With HSE06, we obtain for an ultrathin sheet of nickel iodide (NiI₂) (remark: not the ground state) a calculated band gap of 2.29 eV.
Calculations on Ba2CaTi3O9 in Cmmm with HSE06 yield a calculated band gap of 3.29 eV.
With GW (G0W0@PBE), we obtain for Sn2GeSiO8 in Cmm2 (+2% biaxial strain in the (001) plane) a calculated band gap of 2.51 eV.
With r2SCAN, we obtain for titanium orthosilicate (TiSiO₄) in No. 30 a calculated band gap of 2.63 eV.
With HSE06@PBE, we obtain for rhombohedral potassium niobate in No. 160 (+0.8% biaxial strain in the (0001) plane) a calculated band gap of 4.33 eV.
With HSE06@PBE, we obtain for strontium lead fluoride (SrPbF₄) in No. 166 (+2% biaxial strain in the (0001) plane) a calculated band gap of 6.05 eV.
Calculations on PdPtCo2O4 in C2/m (-2% biaxial strain in the (010) plane) with LDA yield a calculated band gap of 0.00 eV.
With r2SCAN, we obtain for lead strontium platinum oxide (PbSrPt₂O₆) in No. 187 (on the lattice of BaSrPt2O6) a calculated band gap of 1.28 eV.